DFT results

We ran RPBE//r2SCAN+rVV10 on HCl/4H-SiC(11-20) at 7.5 HCl nm⁻², from the clean surface (1.07 nm² cell) (remark: r2SCAN+rVV10 missed its lab check on level shifts) and found that its shift of the vacuum level from the unmodified surface (against the potential deep in the slab) is 0.44 eV.
We ran RPBE//r2SCAN+rVV10 on diamond(100)-(2×1), with one H on each dimer atom, after replacing 7.9 H per nm² by Cl (1.01 nm² cell) (remark: r2SCAN+rVV10 missed its lab check on level shifts) and found that its shift of the vacuum level from the unmodified surface (against the potential deep in the slab) is 2.13 eV.
We ran HSE06//r2SCAN+rVV10 on mixed H/F-terminated Ge(100)-(2×1), made from the one-H-per-dimer-atom surface by replacing 3.1 H per nm² with F (1.28 nm² cell) (remark: r2SCAN+rVV10 missed its lab check on level shifts) and found that its shift of the vacuum level from the unmodified surface (against the potential deep in the slab) is 1.25 eV.
When initially bare rutile SnO2(110), after adsorbing 0.8 HF per nm² (1.29 nm² cell) is calculated with HSE06//r2SCAN+rVV10 (remark: sensitive to the slab's thickness), the shift of the vacuum level from the unmodified surface (against the potential deep in the slab) is 0.03 eV.
When Si(111), with one F on each top Si atom, after adsorbing 6.9 F per nm² (1.15 nm² cell) is calculated with RPBE//r2SCAN+rVV10 (remark: a rebuilt layer, which a real surface needn't reach; r2SCAN+rVV10 missed its lab check on level shifts), the shift of the vacuum level from the unmodified surface (against the potential deep in the slab) is -0.13 eV.
When a rearranged form of hydroxylated tetragonal SrTiO3(001), SrO-ended, with OH that bridge two Sr and lattice OH, after replacing 3.3 OH per nm² by Br (1.21 nm² cell) is calculated with rev-vdW-DF2//r2SCAN+rVV10, the shift of the vacuum level from the unmodified surface (against the potential deep in the slab) is 2.75 eV.
When the (0001) face of hexagonal La2O3, initially bare, after each of 0.8 O per nm² is replaced by 2 Br (1.20 nm² cell) is calculated with HSE06//r2SCAN+rVV10, the shift of the vacuum level from the unmodified surface (against the potential deep in the slab) is 0.82 eV.